Crystal, Symmetry, Case, Theory, Remark, Result
Ba(OH)2·H2O, Pmc21, negative charge carriers (e⁻), r2SCAN+SOC, -, absolute Seebeck coefficient S(T = 900 K) at doping level N = 1e+18 cm⁻³ -553 μV/K; absolute Seebeck coefficient S(T = 900 K) at doping level N = 1e+19 cm⁻³ -356 μV/K; absolute Seebeck coefficient S(T = 900 K) at doping level N = 1e+20 cm⁻³ -171 μV/K
CaAu2SnS4, I222, free holes, HSE06+SOC, -, absolute Seebeck coefficient S(T = 900 K) at doping level N = 1e+18 cm⁻³ 587 μV/K; absolute Seebeck coefficient S(T = 900 K) at doping level N = 1e+19 cm⁻³ 390 μV/K; absolute Seebeck coefficient S(T = 900 K) at doping level N = 1e+20 cm⁻³ 200 μV/K; absolute Seebeck coefficient S(T = 900 K) at doping level N = 1e+21 cm⁻³ 68 μV/K
CaMg2F6, C2/m, free holes, HSE06+SOC, "The holes are so heavy that they may hop rather than move in bands, which the calculation assumes", absolute Seebeck coefficient S(T = 900 K) at doping level N = 1e+18 cm⁻³ 937 μV/K; absolute Seebeck coefficient S(T = 900 K) at doping level N = 1e+19 cm⁻³ 739 μV/K; absolute Seebeck coefficient S(T = 900 K) at doping level N = 1e+20 cm⁻³ 541 μV/K; absolute Seebeck coefficient S(T = 900 K) at doping level N = 1e+21 cm⁻³ 343 μV/K
CuTaF6, R-3, free holes, r2SCAN+SOC, "The undoped crystal's own electrons and holes change the coefficient by 10 μV/K or more up to 10¹⁹ per cm³ at 900 K, and the second set's often at heavier doping and lower temperature too. Those values hang on the gap, and on giving electrons and holes the same relaxation time. r2SCAN usually makes a gap too narrow. HSE06 gives these bands a gap of 2.69 eV; The holes are so heavy that they may hop rather than move in bands, which the calculation assumes", absolute Seebeck coefficient S(T = 900 K) at doping level N = 1e+18 cm⁻³ 314 μV/K; absolute Seebeck coefficient S(T = 900 K) at doping level N = 1e+19 cm⁻³ 611 μV/K; absolute Seebeck coefficient S(T = 900 K) at doping level N = 1e+20 cm⁻³ 503 μV/K; absolute Seebeck coefficient S(T = 900 K) at doping level N = 1e+21 cm⁻³ 304 μV/K
NaHF2, R-3m, negative charge carriers (e⁻), HSE06+SOC, -, absolute Seebeck coefficient S(T = 900 K) at doping level N = 1e+18 cm⁻³ -575 μV/K; absolute Seebeck coefficient S(T = 900 K) at doping level N = 1e+19 cm⁻³ -378 μV/K; absolute Seebeck coefficient S(T = 900 K) at doping level N = 1e+20 cm⁻³ -190 μV/K
SrGeF6, Fm-3m, negative charge carriers (e⁻), HSE06+SOC, -, absolute Seebeck coefficient S(T = 900 K) at doping level N = 1e+18 cm⁻³ -574 μV/K; absolute Seebeck coefficient S(T = 900 K) at doping level N = 1e+19 cm⁻³ -377 μV/K; absolute Seebeck coefficient S(T = 900 K) at doping level N = 1e+20 cm⁻³ -189 μV/K
HfTi2O6, C2/m, free holes, r2SCAN+SOC, -, absolute Seebeck coefficient S(T = 900 K) at doping level N = 1e+18 cm⁻³ 882 μV/K; absolute Seebeck coefficient S(T = 900 K) at doping level N = 1e+19 cm⁻³ 684 μV/K; absolute Seebeck coefficient S(T = 900 K) at doping level N = 1e+20 cm⁻³ 486 μV/K; absolute Seebeck coefficient S(T = 900 K) at doping level N = 1e+21 cm⁻³ 291 μV/K
Tl2CdSnTe4, I-42m, free holes, r2SCAN+SOC, "The undoped crystal's own electrons and holes change the coefficient by 10 μV/K or more up to 10¹⁸ per cm³ at 600 K and up to 10¹⁹ at 900 K, and the second set's often at heavier doping and lower temperature too. Those values, of which some even have their sign reversed, hang on the gap, and on giving electrons and holes the same relaxation time. r2SCAN usually makes a gap too narrow. HSE06 gives these bands a gap of 0.68 eV", absolute Seebeck coefficient S(T = 900 K) at doping level N = 1e+18 cm⁻³ -83 μV/K; absolute Seebeck coefficient S(T = 900 K) at doping level N = 1e+19 cm⁻³ 224 μV/K; absolute Seebeck coefficient S(T = 900 K) at doping level N = 1e+20 cm⁻³ 182 μV/K; absolute Seebeck coefficient S(T = 900 K) at doping level N = 1e+21 cm⁻³ 86 μV/K
SbAsO4, P21/m, free holes, r2SCAN+SOC, -, absolute Seebeck coefficient S(T = 900 K) at doping level N = 1e+18 cm⁻³ 784 μV/K; absolute Seebeck coefficient S(T = 900 K) at doping level N = 1e+19 cm⁻³ 586 μV/K; absolute Seebeck coefficient S(T = 900 K) at doping level N = 1e+20 cm⁻³ 388 μV/K; absolute Seebeck coefficient S(T = 900 K) at doping level N = 1e+21 cm⁻³ 195 μV/K
defect chalcopyrite CdAl2Se4, I-4, holes, r2SCAN+SOC, -, absolute Seebeck coefficient S(T = 900 K) at doping level N = 1e+18 cm⁻³ 804 μV/K; absolute Seebeck coefficient S(T = 900 K) at doping level N = 1e+19 cm⁻³ 606 μV/K; absolute Seebeck coefficient S(T = 900 K) at doping level N = 1e+20 cm⁻³ 408 μV/K; absolute Seebeck coefficient S(T = 900 K) at doping level N = 1e+21 cm⁻³ 214 μV/K
Zn3Al2Se6, R3, free holes, HSE06+SOC, -, absolute Seebeck coefficient S(T = 900 K) at doping level N = 1e+18 cm⁻³ 702 μV/K; absolute Seebeck coefficient S(T = 900 K) at doping level N = 1e+19 cm⁻³ 504 μV/K; absolute Seebeck coefficient S(T = 900 K) at doping level N = 1e+20 cm⁻³ 309 μV/K; absolute Seebeck coefficient S(T = 900 K) at doping level N = 1e+21 cm⁻³ 134 μV/K
ordered LiTa0.25Nb0.75O3, R3, negative charge carriers (e⁻), HSE06+SOC, -, absolute Seebeck coefficient S(T = 900 K) at doping level N = 1e+18 cm⁻³ -828 μV/K; absolute Seebeck coefficient S(T = 900 K) at doping level N = 1e+19 cm⁻³ -629 μV/K; absolute Seebeck coefficient S(T = 900 K) at doping level N = 1e+20 cm⁻³ -431 μV/K; absolute Seebeck coefficient S(T = 900 K) at doping level N = 1e+21 cm⁻³ -233 μV/K